Simulation summary

The (001) facet of TiGeSi (C2/c, No. 15) (10.9 Å thick film) was studied in SevenNet-l3i5 (machine-learned potential), where its surface energy per unit area equals 1.43 J m⁻².